S–Ca pair (neutral atoms, isolated), lowest electronic state found, relative to the separate atoms / scalar-relativistic Hartree-Fock (remark: not checked against measurements) / E_int at R = 0.45 Å 1001.9 eV / E_int at R = 0.5 Å 754.7 eV / E_int at R = 0.6 Å 462.5 eV / E_int at R = 0.7 Å 304.6 eV / E_int at R = 0.8 Å 203.4 eV / E_int at R = 0.9 Å 133.3 eV
HfO2 in the tetragonal P42/nmc phase with 75% zirconium substitution on the cation sublattice, stress-free, one quasi-random Zr24Hf8O64 cell / PBEsol (remark: not checked against measurements) / direction-averaged optical permittivity 5.49
PdBe12 (I4/mmm), r2SCAN structure / r2SCAN + Boltzmann transport with a constant mean free path (remark: not checked against measurements) / Δρ⊥/ρ0 (orbital, averaged over three axes, Bλ = 100 T·nm) 1.5 % / Δρ⊥/ρ0 (orbital, averaged over three axes, Bλ = 1000 T·nm) 45 % / orbital Δρ/ρ (B ∥ I, three-axis average, Bℓ = 100 T nm) 0.36 % / orbital Δρ/ρ (B ∥ I, three-axis average, Bℓ = 1000 T nm) 8.2 %
hafnium zirconium oxide HfZrO4 (Pc, #7), F–vacancy defect pair (F_{O}–Vac_{O}), polar orthorhombic phase, Hf and Zr in alternate (001) planes, charge 0, spin 1/2, on the O site with 2 Hf and 1 Zr at a mean 2.11 Å and the O site with 2 Hf and 2 Zr at a mean 2.19 Å, about C1 symmetry, nucleus: Zr with 6 O at 2.05 to 2.27 Å, 3.53 Å from the atom with the most spin / r2SCAN on HSE06 geometries (remark: not checked against measurements) / ⁹¹Zr quadrupole coupling constant CQ -23.2 MHz